- KCl3 (space group P-1), Te substituting for Cl (4-fold site), 1 in 24: PBEsol substitutional energy 0.89 eV
- In$_2$GaBAs$_4$ (space group No. 25), C on the As site (C$_{\mathrm{As}}$) (next to 2 B), on 1 of 16 sublattice sites: PBEsol+D3 (remark: doubtful: it includes the strain energy of another functional's geometry) substitutional energy 1.91 eV
- CuAuF5 (space group C2/c), O substituting for F (next to 1 Au), 1 in 20: rVV10 substitutional energy 2.33 eV
- TaNbMoP$_3$ (space group No. 38), Zr on the Nb site (Zr$_{\mathrm{Nb}}$), on 1 of 5 sublattice sites: PET-MAD-S 1.6 (machine-learned potential) substitutional energy -0.55 eV
- AuAg3 (space group I4/mmm), Hg substituting for Au, 1 in 8: r2SCAN (remark: doubtful) substitutional energy 0.17 eV
- ZnIn2SnO6 (space group R3), Ge substituting for Sn, 1 in 7: r2SCAN substitutional energy 0.18 eV
- majindeite (Mg$_2$Mo$_3$O$_8$), Ta on the Mo site (Ta$_{\mathrm{Mo}}$), on 1 of 6 sublattice sites: PBEsol (remark: doubtful: this method may have relaxed the cell to another structure than the given one) substitutional energy -1.49 eV
- V$_7$Pt (space group No. 139), W on the vanadium site (W$_{\mathrm{V}}$) (next to 4 Pt and 10 V), on 1 of 28 sublattice sites: r2SCAN+SOC substitutional energy 0.21 eV
- ordered Mg$_{0.5}$Cd$_{0.5}$Te (space group No. 1), Ga on the Cd site (Ga$_{\mathrm{Cd}}$) (site 1 of 2), on 1 of 8 sublattice sites: r2SCAN+D3(BJ) (remark: doubtful: it includes the strain energy of another functional's geometry) substitutional energy 1.29 eV
- tetragonal CeFe2P2 (space group I4/mmm, #139), Li substituting for Ce, 1 out of 5: PBEsol substitutional energy 2.05 eV
- Cu$_2$SnTe$_3$ (space group No. 8), Bi on the Cu site (Bi$_{\mathrm{Cu}}$), on 1 of 10 sublattice sites: LDA (remark: doubtful: it includes the strain energy of another functional's geometry) substitutional energy 1.21 eV
- ZnGa$_2$SSe$_3$ (space group No. 1), Au on the Zn site (Au$_{\mathrm{Zn}}$), on 1 of 5 sublattice sites: r2SCAN substitutional energy 2.58 eV
- CaCu$_2$O$_4$ (space group No. 53), Hg on the Cu site (Hg$_{\mathrm{Cu}}$), on 1 of 8 sublattice sites: WC (remark: doubtful: it includes the strain energy of another functional's geometry) substitutional energy 1.36 eV
- Sc$_3$S$_4$ (space group No. 2), Te on the S site (Te$_{\mathrm{S}}$) (5-fold site), on 1 of 16 sublattice sites: HSE06 substitutional energy 1.86 eV
- YSc$_4$N$_5$ (space group No. 166), O on the N site (O$_{\mathrm{N}}$) (site 1 of 3), on 1 of 15 sublattice sites: r2SCAN (remark: doubtful) substitutional energy -3.15 eV
- La$_2$Rh$_3$PdGa$_4$ (space group No. 21), Sn on the Ga site (Sn$_{\mathrm{Ga}}$) (site 1 of 3), on 1 of 12 sublattice sites: r2SCAN (remark: doubtful: it includes the strain energy of another functional's geometry) substitutional energy 0.26 eV
- LiSbF$_6$ (space group No. 148), Hg on the Li site (Hg$_{\mathrm{Li}}$), on 1 of 4 sublattice sites: PET-OMat-S (machine-learned potential) substitutional energy 5.12 eV
- AlGeP (space group No. 156), In on the Ge site (In$_{\mathrm{Ge}}$) (next to 1 Al and 3 Ge), on 1 of 8 sublattice sites: PBEsol+D3 (remark: doubtful: it includes the strain energy of another functional's geometry) substitutional energy 1.05 eV
- TlSe-type InGaTe2 (space group I4/mcm), Cu substituting for Ga, 1 in 8: r2SCAN substitutional energy 1.39 eV
- triclinic CaGe$_2$O$_5$, H on the O site (H$_{\mathrm{O}}$) (site 1 of 5), on 1 of 20 sublattice sites: r2SCAN substitutional energy 4.55 eV
- NaLiPo (space group P4/nmm), Zn substituting for Li, 1 in 8: optB88-vdW (remark: doubtful: it includes the strain energy of another functional's geometry) substitutional energy 2.10 eV
- IrGa$_2$ (space group No. 189), Sn on the Ga site (Sn$_{\mathrm{Ga}}$) (12-fold site), on 1 of 18 sublattice sites: vdW-DF-cx (remark: doubtful: it includes the strain energy of another functional's geometry) substitutional energy 0.94 eV
- Cu$_3$NbSeTe$_3$ (space group No. 160), Br on the Se site (Br$_{\mathrm{Se}}$), on 1 of 4 sublattice sites: HSE06 substitutional energy 1.52 eV
- Ta2NbWSe8 (space group Pmm2), N substituting for Se (next to 1 Ta and 2 W), 1 in 16: HSE06 (remark: doubtful: it includes the strain energy of another functional's geometry) substitutional energy 1.25 eV